First-principles data

According to LAK, a 2D slab of Pb2SO (remark: doubtful: it includes the strain energy of another functional's geometry) has an enthalpy of mixing from the two-dimensional end members PbO and PbS of the same structure type of 306.8 meV per atom.